Computed values

Q: What does r2SCAN give for the Σ3 (112)[11̄0] symmetric tilt CSL boundary in CsCl-type RhAl with Al substituted by P (substituting on the most compressed Al site, one solute atom per 0.87 nm²) (remark: not checked against measurements)?
A: The E_seg vs. substitutional solute in bulk RhAl (E_seg < 0: segregation favored) is -0.55 eV.